LaY4Ag [P4/mmm] / r2SCAN / unit-cell edge length a 3.611 angstrom / c-axis lattice parameter 14.27 angstrom / density 5.378 g/cm3 / mean nearest-neighbor separation 3.377 angstrom / minimum nearest-neighbour distance 3.144 angstrom
Ca3Mg2Ag [P4/mmm], (110) surface, 5.2 Å film / MGGAC / density of states within about 0.2 eV of the Fermi energy 0.647 states/eV per atom
La2AuSb4 [P-4m2] / PBEsol / bulk modulus B 68 GPa
PbHg4Se5 [Imm2], (100) surface, 8.8 Å film / r2SCAN / EA 4.19 eV
LaPtNiAl [R3m], neutral Ni on the Al site, periodic cell with 32 atoms / r2SCAN / average outward movement of the atoms coordinating the defect site -0.035 angstrom / maximum change in position of a host atom 0.055 angstrom
MgV2O6 [C2/m], As incorporated on the O sublattice (2-fold site), 1-in-36 replacement / PBEsol / total spin moment m_s of the cell 1 μ_B / maximum local spin moment 0.257 μ_B
LaRu2GeSi [I4mm], (100) surface, 4.2 Å film / HSE12 / calculated band gap E_g 0.00 eV
Li6NCl3 [P-3m1], S incorporated on the Cl sublattice (site 1 of 2), 1-in-12 replacement / PBEsol (remark: doubtful: the moment doesn't fit the electron count, so bands are partly filled on this k-mesh) / total spin moment m_s of the cell 0.556 μ_B / maximum local spin moment 0.103 μ_B
Cr2TiHf2N5 [R-3m], neutral Ti vacancy, 40-atom cell / PBEsol+DMFT / maximum PM-phase persistent d-shell moment 2.683 μ_B / max. instantaneous d moment 2.963 μ_B
BaSrPdAg3Ga4 [I212121] / r2SCAN / density 6.987 g/cm3 / mean nearest-neighbor separation 2.780 angstrom / unit-cell edge length a 6.421 angstrom / lattice parameter b 6.438 angstrom / c-axis lattice parameter 21.47 angstrom / mean Ba–neighbor distance (18 nearest neighbors) 3.578 angstrom
SrAuCuGe2 [I-4m2] / r2SCAN / density of states within about 0.4 eV of the Fermi energy 0.315 states/eV per atom
CuIn5 [I4/mcm], Au incorporated on the Cu sublattice, 1-in-4 replacement / PBEsol+D3(BJ) (remark: doubtful: it includes the strain energy of another functional's geometry) / substitutional energy -0.62 eV